r²SCAN predicts that SrZnInGa2 [Imm2] has a bulk modulus B of 55 GPa.

r²SCAN predicts that ThAl₃ [P6₃/mmc] has a bulk modulus B of 89 GPa.

r²SCAN gives Hf₂Pd₃Zn₂ [C2/m] a bulk modulus B of 132 GPa.

r²SCAN gives NbCoRuIr [Pmmm] a bulk modulus B of 259 GPa.

r²SCAN gives Ba₂Pt₇O₁₈ [P1̄] a bulk modulus B of 143 GPa.

r²SCAN predicts that Mg₂Rh₄InSn [P4/mmm] has a bulk modulus B of 160 GPa.

r²SCAN gives ScCo2B2C [I4/mmm] a bulk modulus B of 211 GPa.

r²SCAN gives Fe₂Al [Pnma] a bulk modulus B of 143 GPa.

r²SCAN predicts that Sn₂IF₃ [Cmcm] has a bulk modulus B of 19 GPa.

r²SCAN predicts that Ba₂Ca₃Ag₂ [C2/m] has a bulk modulus B of 19 GPa.

r²SCAN predicts that YNi₄Cd [F4̄3m] has a bulk modulus B of 145 GPa.

r²SCAN gives TaNb₆Pt [Amm2] a bulk modulus B of 199 GPa.

r²SCAN gives t-CPPD (Ca₂P₂O₇·2H₂O) a bulk modulus B of 50 GPa.

r²SCAN predicts that Y₂NiIr₂ [Immm] has a bulk modulus B of 145 GPa.

r²SCAN gives LaIrPtIn₅ [Imm2] a bulk modulus B of 91 GPa.

r²SCAN predicts that CaHfZrIr₂ [I4̄m2] has a bulk modulus B of 128 GPa.

r²SCAN predicts that Mg5Zr4 [I4/mmm] has a bulk modulus B of 61 GPa.

r²SCAN gives Ca₃Mg₅Ag [P6̄2m] a bulk modulus B of 32 GPa.

r²SCAN+rVV10 predicts that ordered In₀.₂₅Ga₀.₇₅Se [P6₃mc] has a bulk modulus B of 31 GPa.

r²SCAN gives Ti2PdAu2 [Cmcm] a bulk modulus B of 158 GPa.

r²SCAN gives Cr3Ir [Pm-3n] a bulk modulus B of 169 GPa.

r²SCAN predicts that Hf₂Co₂In [P4/mbm] has a bulk modulus B of 132 GPa.

r²SCAN predicts that Au₁₄ZnSn [P4/mmm] has a bulk modulus B of 143 GPa.

r²SCAN predicts that ordered Y₄Sn₀.₅Ge₂.₅ [I4̄] has a bulk modulus B of 69 GPa.